DFT results

* tetragonal Ba3In2O6 (I4/mmm): GGA-PBE (remark: doubtful: it includes the strain energy of another functional's geometry) energy of formation -2.23 eV/atom
* PdTe2 (P-3m1): PET-MAD-S 1.6 (machine-learned potential) energy of formation -0.35 eV/atom; vs measured: formation enthalpy -75.75 kJ/mol (298.15 K, solution calorimetry)
* orthorhombic AuCuSn2 (Imm2): GGA-PBEsol energy of formation -0.14 eV/atom
* monoclinic In5GaBAlP8 (Pm): GGA-PBEsol energy of formation -0.16 eV/atom
* hexagonal NaAu2 (P6_3/mmc): GGA-PBE energy of formation -0.36 eV/atom
* ThBi2 (P4/nmm): r²SCAN energy of formation -0.67 eV/atom
* monoclinic Cd2HgZn2Se4S (Cm): PET-OMAD-S (machine-learned potential) energy of formation -0.54 eV/atom
* hexagonal Rh3CuPd2 (P-62m): revPBE (remark: doubtful: it includes the strain energy of another functional's geometry) energy of formation 0.11 eV/atom